Calculated properties

We ran r²SCAN+rVV10 on amorphous Ge₃Te₂S₅ (remark: a learned potential made the glass; this method failed its lab check; its conductivities tend to be low) and found that its Allen-Feldman thermal conductivity at 300 K is 0.168 W/(m K) and its thermal diffusivity at 300 K is 0.132 mm²/s.